First-principles data

formula & space group & functional & remark & result \\
\hline
Ba₂MnSe₃ (barium manganese selenide) & Pnma, #62 & r2SCAN+rVV10 and HSE06 & - & ε_inf 5.31; vibrational part of the static dielectric constant 5.74; refractive index n 2.31; linear birefringence 0.030; below-bandgap Fresnel reflectance 0.156; αe 25.4 Å³ per formula unit \\
trirutile-type F₆Fe₂Li & - & r2SCAN+U and HSE06 & has imaginary modes & ε_inf 6.99; refractive index n 2.64; linear birefringence 2.496; below-bandgap Fresnel reflectance 0.204; αe 15.8 Å³ per formula unit; highest longitudinal-optic (LO) polar mode frequency 602 cm⁻¹ \\
Sr₅SnSe₆ (strontium tin selenide) & C2/m, #12 & HSE & - & ε_inf 5.63; refractive index n 2.37; linear birefringence 0.004; below-bandgap Fresnel reflectance 0.166; αe 52.1 Å³ per formula unit \\
Be₂N₃P & Cmc2₁, #36 & HSE & - & ε_inf 4.29; refractive index n 2.07; linear birefringence 0.046; below-bandgap Fresnel reflectance 0.122; αe 5.85 Å³ per formula unit \\
CuS₃Sb & R3̄, #148 & HSE & - & ε_inf 8.95; refractive index n 2.99; linear birefringence 0.818; below-bandgap Fresnel reflectance 0.249; αe 17.9 Å³ per formula unit \\
Na₃InCl₆ (sodium indium chloride) & P3̄1c, #163 & r2SCAN and r2SCAN+rVV10 & - & ε_inf 2.62; vibrational part of the static dielectric constant 2.79; refractive index n 1.62; linear birefringence 0.018; below-bandgap Fresnel reflectance 0.056; αe 20.8 Å³ per formula unit \\
O₁₃P₃RhSi₂ & P321, #150 & HSE & - & ε_inf 2.62; refractive index n 1.62; linear birefringence 0.032; below-bandgap Fresnel reflectance 0.056; αe 20.9 Å³ per formula unit \\
CsYZnSe₃ (cesium yttrium zinc selenide) & Cmcm, #63 & HSE & - & ε_inf 4.89; refractive index n 2.21; linear birefringence 0.280; below-bandgap Fresnel reflectance 0.142; αe 24.0 Å³ per formula unit \\